Computed values

## GeSiC2 in P-6m2, P-6m2 order with 50% unlike pairs
PET-OMat-S (machine-learned potential) results
remark: doubtful: it includes the strain energy of another functional's geometry
configurational energy relative to the ordered P6̄m2 structure containing 0% unlike pairs: -18.92 meV atom⁻¹

## WSeTe in P3̄m1, P3̄m1 chemical order, 0% hetero-pairs
MACE-MPA-0 (machine-learned potential) results
remark: doubtful: it includes the strain energy of another functional's geometry
configurational energy relative to the ordered P6̄m2 structure containing 0% unlike pairs: 0.047 meV atom⁻¹

## MoSeTe in P3m1
PET-OMat-S+D3(BJ) (machine-learned potential) results
configurational energy relative to the ordered P6̄m2 structure containing 0% unlike pairs: 0.872 meV atom⁻¹